First-principles data

compound & case & functional & remark & magnitude of the in-plane cation–anion polar displacement at the film center [Å] & abs. OOP polar displacement, cations vs. anions, film center [Å] \\
\hline
unsupported 8-cation-layer Hf$_{0.5}$Zr$_{0.5}$O$_2$ (112) slab cleaved from the tetragonal P42/nmc phase & indices based on a 3.6 × 3.6 × 5.2 Å unit cell, layered Hf/Zr ordering, 5 adsorbed H$_2$O per face, 37 Å² surface cell & r2SCAN+rVV10 & not checked against measurements; it may have no barrier to the lower form; only metastable & 0.037 & 0.006 \\